First-principles data

According to r²SCAN ΔSCF on r²SCAN+rVV10 geometries, a Hf atom (bonded to 3 N and 5 C, and to O of the surface) of intact adsorbed HfCp(NMe2)3 on amorphous HfO₂ surface at a coverage of 6.7 OH per nm² (at a coverage of 0.84/nm²) (remark: its lab check passed, but had no case like this; one small patch, and a learned potential made the glass; at best metastable, as a reacted form is lower; a bond of the surface opens; less sure for a transition metal in a compound) has a Hf 4f7/2 BE shift from the substrate signal of 0.08 eV, an initial-state contribution to the Hf 4f7/2 core-level shift relative to the substrate peak of 0.17 eV and a Hf 4f7/2 XPS shift due to final-state effects, measured from the substrate's own peak of -0.09 eV.
At the HSE06 ΔSCF on r²SCAN+rVV10 geometries level, a Hf atom (in C13H17HfO4; bonded to O and 6 C, and to 2 O of the surface) of the adsorbed product of the step O-Hf(MeCp)2(OMe)* + O3 → O-Hf(MeCp)(OMe)(MeCpO3)* (earlier: Hf(MeCp)2Me(OMe) binds at O-H and loses Me as CH4) on (101) face of alpha-cristobalite SiO₂ carrying 4.9 hydroxyls per square nanometre as single silanols (at a coverage of 0.61/nm²) (remark: not checked against measurements; the product may have lower forms; less sure for a transition metal in a compound) shows a core-level Hf 4f7/2 binding-energy shift (relative to Hf bonded to O and 11 C in gaseous Hf(MeCp)2Me(OMe)) of 1.17 eV.